PbCa$_3$O$_4$ (space group Pm$\bar{3}$m, #221) was studied in PBEsol+D3, where its E$_f$ equals -2.68 eV per atom.
Within PET-OMAD-S (machine-learned potential), In$_4$BN$_2$As$_3$ (space group R3m, #160) is found to have an E$_f$ of 0.09 eV per atom.
Within r²SCAN+SOC, La$_5$CSe$_4$ (space group I4, #79) is found to have an E$_f$ of -1.86 eV per atom.
Within r²SCAN-L, Rh5Au (space group P4/mmm) (remark: doubtful: it includes the strain energy of another functional's geometry) is found to have an E$_f$ of 0.09 eV per atom.
Within MS1, Hf2SnSe3Te3 (space group P3m1) (remark: doubtful: it includes the strain energy of another functional's geometry) is found to have an E$_f$ of -0.81 eV per atom.
Hg$_4$SSe$_2$Te (space group R3m, #160) was studied in DFT-r2SCAN, where its E$_f$ equals -0.20 eV per atom.
Y$_3$FeAl$_5$ (space group P$\bar{6}$2m, #189) was studied in DFT-HSE06 (remark: not the ground state; doubtful), where its E$_f$ equals -0.49 eV per atom.
Pt3RhCo6 (space group P3m1) was studied in DFT-HSE06, where its E$_f$ equals -0.23 eV per atom.
UO$_2$Cl$_2$ (space group R$\bar{3}$m, #166) was studied in SevenNet-l3i5+D3(BJ) (machine-learned potential), where its E$_f$ equals -2.32 eV per atom. In the lab, UO2Cl2 (Pnma) shows a formation enthalpy of -301.9 kcal/mol (298 K, solution calorimetry).
In$_2$SnSe (space group Pmn2$_1$, #31) was studied in DFT-PBEsol, where its E$_f$ equals -0.15 eV per atom.
NaSnF$_2$Br (space group P2$_1$/m, #11) was studied in PET-MAD-S 1.6 (machine-learned potential), where its E$_f$ equals -2.23 eV per atom.
La$_2$Pt$_3$Ag$_3$ (space group Amm2, #38) was studied in DFT-r2SCAN, where its E$_f$ equals -0.61 eV per atom.
CuAg2NbS3Te (space group Cc) was studied in DFT-r2SCAN, where its E$_f$ equals -0.56 eV per atom.
Within MACE-MPA-0 (machine-learned potential), Hf$_4$ZrVN$_4$ (space group Cm, #8) is found to have an E$_f$ of -1.38 eV per atom.
Lu3NiGa2Al3 (space group P-62m) was studied in DFT-r2SCAN, where its E$_f$ equals -0.74 eV per atom.
Within OFR2, Cr$_2$PdTe$_6$ (space group P$\bar{3}$1m, #162) (remark: doubtful: it includes the strain energy of another functional's geometry) is found to have an E$_f$ of -0.29 eV per atom.
Within DFT-PBEsol, CeTeF (space group P6$_3$/mmc, #194) is found to have an E$_f$ of -2.48 eV per atom.
Ag$_2$CdSiSe$_4$ (space group I$\bar{4}$2m, #121) was studied in PET-MAD-S 1.6 (machine-learned potential), where its E$_f$ equals -0.44 eV per atom.
Within PET-OMat-S (machine-learned potential), Cs$_2$Rh$_2$NiS$_4$ (space group Cm, #8) is found to have an E$_f$ of -0.71 eV per atom.
Rh$_4$CuZnGa$_2$ (space group P4/mmm, #123) was studied in MS2 (remark: doubtful: it includes the strain energy of another functional's geometry), where its E$_f$ equals -0.53 eV per atom.
Sc$_4$AsO$_4$ (space group I4/m, #87) was studied in DFT-PBEsol, where its E$_f$ equals -2.87 eV per atom.
Within BEEF-vdW, RuRhCo6 (space group Pmm2) (remark: doubtful: it includes the strain energy of another functional's geometry) is found to have an E$_f$ of 0.13 eV per atom.
Within WC, Pt$_3$Fe$_2$Co (space group Pmm2, #25) (remark: doubtful: it includes the strain energy of another functional's geometry) is found to have an E$_f$ of -0.09 eV per atom.
Within r²SCAN+rVV10, VCo$_5$Al$_2$ (space group R$\bar{3}$m, #166) (remark: doubtful: it includes the strain energy of another functional's geometry) is found to have an E$_f$ of -0.32 eV per atom.